amorphous phase of InGaZnO4 (3 K/ps quench), O atom (bonded to 1 Ga and 2 Zn; 3.44 Å from the defect) at an O vacancy holding two H (charge +2; as one H on metal and a hydroxyl; the missing O was bonded to 2 In and 1 Ga; nearest metals Ga at 1.9 Å, In at 2.0 Å, In at 2.3 Å, Ga at 3.3 Å and Zn at 3.6 Å) by r2SCAN meta-GGA (remark: such values missed their lab check; a learned potential made the glass) => ¹⁷O quadrupolar coupling constant C_Q -3.69 MHz, asymmetry ηQ of the quadrupole coupling tensor 0.80